The F–H complex (F$_{\mathrm{i}}$–H$_{\mathrm{i}}$) in baddeleyite (ZrO$_{2}$) was studied in r2SCAN (remark: F_i–H_i can rearrange into a lower defect; the host may rearrange around F_i(0); F_i can rearrange into a lower defect), where its binding energy (positive if they attract) (F_i(0) + H_i(+1) → F_i–H_i(+1)) equals 0.31 eV.

Within r2SCAN, the Hf–vacancy complex (Hf$_{\mathrm{Al}}$–V$_{\mathrm{Al}}$) in theta-Al$_{2}$O$_{3}$ (C2/m, monoclinic) (remark: v_Al(-3) may not be converged) is found to have a binding energy (positive if they attract) (Hf_Al(+1) + v_Al(-3) → Hf_Al–v_Al(-2)) of 1.66 eV.

C on O's site next to W on In's site in bixbyite In2O3 (Ia-3) was studied in HSE06 (remark: C_O(+6) may not be converged; a level of C_O–W_In may be missing), where its binding energy (positive if they attract) (Fermi level at mid-gap) equals -3.47 eV.

Within PBE0, the Li–N complex (Li$_{\mathrm{Zn}}$–N$_{\mathrm{O}}$) in monoclinic InGaZnO$_{4}$ (P2/m, monoclinic) (long-range-ordered alloy) is found to have a binding energy (positive if they attract) (Li_Zn(-1) + N_O(0) → Li_Zn–N_O(-1)) of 0.05 eV and a binding energy (positive if they attract) (Li_Zn(-1) + N_O(-1) → Li_Zn–N_O(-2)) of -0.70 eV.

The Sc–Ta complex (Sc$_{\mathrm{Hf}}$–Ta$_{\mathrm{Hf}}$) in monoclinic HfZrO$_{4}$ (Pc, monoclinic) (long-range-ordered alloy) was studied in HSE06 (remark: some electrons of Sc_Hf–Ta_Hf(-5) may be the host's own; some electrons of Ta_Hf(-4) may be the host's own), where its binding energy (positive if they attract) (Sc_Hf(-1) + Ta_Hf(-4) → Sc_Hf–Ta_Hf(-5)) equals -0.38 eV.

The F–vacancy complex (F$_{\mathrm{O}}$–V$_{\mathrm{O}}$) in α-quartz GeO$_{2}$ (P3$_{1}$21, trigonal) was studied in r2SCAN, where its binding energy (positive if they attract) (F_O(+1) + v_O(0) → F_O–v_O(+1)) equals 0.35 eV and its binding energy (positive if they attract) (F_O(-1) + v_O(0) → F_O–v_O(-1)) equals 0.55 eV.

Within HSE06, the Lu–N complex (Lu$_{\mathrm{Hf}}$–N$_{\mathrm{O}}$) in m-HfO$_{2}$ (remark: the host may rearrange around Lu_Hf–N_O(+1)) is found to have a binding energy (positive if they attract) (Lu_Hf(-1) + N_O(+2) → Lu_Hf–N_O(+1)) of 0.61 eV.

The Cl–Mg complex (Cl$_{\mathrm{O}}$–Mg$_{\mathrm{Zn}}$) in ZnO was studied in HSE06, where its binding energy (positive if they attract) (Fermi level at the valence band's top) equals -0.12 eV, its binding energy (positive if they attract) (Fermi level at mid-gap) equals -0.12 eV, its binding energy (positive if they attract) (Fermi level at the conduction band's bottom) equals -0.12 eV and its binding energy (positive if they attract) (between neutral defects) equals -0.12 eV.